Computed values

At the r2SCAN level, Ca on Ga's site next to interstitial Ga in beta-Ga2O3 (C2/m) (charge 0, on the Ga site with 6 O at 1.94 to 2.07 Å) (remark: such values missed their lab check, which had only other elements) shows a ΔEB(Ga 2p) w.r.t. perfect bulk (initial-state approx., 1 atom, 1.8 Å from defect center) of -0.03 eV, a ΔEB(Ga 2p) w.r.t. perfect bulk (initial-state approx., 1 atom, 2.5 Å from defect center) of 0.37 eV, a ΔEB(Ga 2p) w.r.t. perfect bulk (initial-state approx., 1 atom, 2.6 Å from defect center) of -0.06 eV, a ΔEB(Ga 2p) w.r.t. perfect bulk (initial-state approx., 1 atom, 3.4 Å from defect center) of 0.03 eV, a ΔEB(Ga 2p) w.r.t. perfect bulk (initial-state approx., 1 atom, 3.9 Å from defect center) of 0.11 eV and a ΔEB(Ga 2p) w.r.t. perfect bulk (initial-state approx., 1 atom, 4.3 Å from defect center) of -0.38 eV.